Simulation summary

According to r²SCAN, cleavage through a sheet of P on Cu sites in the (100) plane of Cu [Fm-3m] (3.92 P per nm² or 1 per 4 primitive cells of the plane, neutral cell, cut between atomic planes 1.79 Å apart) (remark: this method missed its lab check) has a segregation energy per P atom from the bulk to the relaxed fracture surface (negative for an embrittler) of -0.87 eV and a relative change in relaxed W_sep vs. the pure crystal of -15.6 %.